[DFT-PBEsol] ZnGe3C2 (space group P3m1, trigonal): formation energy = 0.77 eV/atom
[rMS-RPBEl] Pt3Ni5 (space group R3m, rhombohedral), ferromagnetically ordered (remark: doubtful: it includes the strain energy of another functional's geometry): formation energy = -0.02 eV/atom
[rev-vdW-DF2] Sc2OIBr (space group C2/m): formation energy = -2.21 eV/atom
[DFT (r2SCAN)] Cd2PtSn (space group Cmc21): formation energy = -0.29 eV/atom
[DFT-PBEsol] BaMgBiTaO6 (space group F-43m, cubic): formation energy = -2.46 eV/atom
[DFT (LDA)] Cd4N2Se (space group Cmcm, orthorhombic) (remark: doubtful: it includes the strain energy of another functional's geometry): formation energy = 0.06 eV/atom
[DFT (LDA)] V2Ni7 (space group C2/m, monoclinic) (remark: doubtful: it includes the strain energy of another functional's geometry): formation energy = -0.10 eV/atom
[DFT-PBEsol] zirconium monosilicide (space group Cmmm, orthorhombic): formation energy = -0.65 eV/atom [observed: ZrSi (FeB type, Pnma): formation enthalpy = -37 kcal/mol (298 K)]
[SCAN] CaAgZnSi2 (space group I-4m2) (remark: doubtful: it includes the strain energy of another functional's geometry): formation energy = -0.32 eV/atom
[hybrid DFT (HSE06)] Ruddlesden-Popper Sr2HfO4 (space group I4/mmm): formation energy = -3.32 eV/atom
[DFT (r2SCAN)] CuAgSbO3 (space group Pc, monoclinic): formation energy = -0.87 eV/atom
[rMS-RPBEl] Sr2PtZn (space group R3m) (remark: doubtful: it includes the strain energy of another functional's geometry): formation energy = -0.55 eV/atom
[DFT-PBEsol] Ti8Co3Cu (space group C222, orthorhombic): formation energy = -0.21 eV/atom
[rev-vdW-DF2] Ti4S6TeSe (space group P1): formation energy = -1.21 eV/atom
[DFT (r2SCAN)] Ti3Ni3Ge2Si (space group Imm2, orthorhombic): formation energy = -0.78 eV/atom
[PET-OMat-S (machine-learned potential)] SnSi8C (space group R3m, rhombohedral): formation energy = 0.28 eV/atom